| Compound | Case | Method | Remark | Result |
|---|---|---|---|---|
| substrate-free film of 7 cation layers cut parallel to (0001) from a wurtzite-type GaN crystal (P63mc) | p(2×2), +P face capped with 3 OH⁻ and −P face with 3 H⁺, 1 Y on Ga sites per 35 Å², dopants in the top cation layer of the +P face | one-shot HSE06 on r²SCAN+rVV10 orbitals and geometries | not checked against measurements | solution energy (taking up rock-salt YN and giving off wurtzite GaN) -1.659 eV per Y |
| freestanding (101)-oriented tetragonal Hf<sub>0.5</sub>Zr<sub>0.5</sub>O<sub>2</sub> (P42/nmc) thin film with a thickness of 6 cation layers | indexed on a 3.6 × 3.6 × 5.2 Å cell, Hf and Zr in alternate planes, with 2 H2O taken up on each face, doped with 2 Y for Hf and 1 O vacancy per 45 Å² cell, dopants in the middle layers | LDA on r²SCAN+rVV10 geometries | not checked against measurements | ΔE<sub>sol</sub> (host + bixbyite Y<sub>2</sub>O<sub>3</sub> → doped host + monoclinic HfO<sub>2</sub>) -0.369 eV per Y |